Computed values

PBEsol predicts that ordered Hf0.5Zr1.5CrN3 (P-3m1) has a density of 8.062 g/cm³, a mean distance to the nearest neighbour of 2.189 Å, a lattice constant a of 3.065 Å, a lattice constant c of 16.21 Å and a mean distance from the Cr site to its 6 nearest neighbours of 2.123 Å.
PBEsol gives Zn3SeTe2 (P-3m1) a density of 6.910 g/cm³, a mean distance to the nearest neighbour of 2.739 Å, a lattice constant a of 3.886 Å, a lattice constant c of 9.743 Å and a mean distance from the Zn site to its 6 nearest neighbours of 2.772 Å.
PBE predicts that CdTe (P63/mmc) has an energy of formation of -0.31 eV/atom. As measured, CdTe (zincblende, F-43m) has a formation enthalpy of -22.1 kcal/mol.
PBE gives ordered Zr0.2Ti0.8N (Immm) (at 3 GPa) a density of states within about 0.2 eV of the Fermi level of 0.395 states/eV per atom.